Calculated properties

RbTlCO3 (C2/m) by r2SCAN meta-GGA => per-atom electron population of the occupied Rb(4p) states 6.0, band center ε_4p − E_VBM of occupied Rb states -9.53 eV, per-atom electron population of the occupied Tl(6s) states 1.8, band center ε_6s − E_VBM of occupied Tl states -3.21 eV, per-atom electron population of the occupied Tl(6p) states 0.7, band center ε_6p − E_VBM of occupied Tl states -2.67 eV